DFT-LDA predicts that a thin film exposing the (010) face of GaTi2Si (≈10-Å-thick layer with the outermost Ga substituted by Al, indices in the ordered crystal's lattice basis) has a density of states N(E) averaged over approximately EF ± 0.2 eV of 1.034 states/eV per atom, a near-EF spin polarization of -1.05 % and a largest local spin magnetic moment μ_spin of 0.654 Bohr magnetons.
DFT (PBE) predicts that ZnPtCa2(010) in Amm2, orthorhombic (4.2 Å slab) has a density of states N(E) averaged over approximately EF ± 0.2 eV of 0.374 states/eV per atom.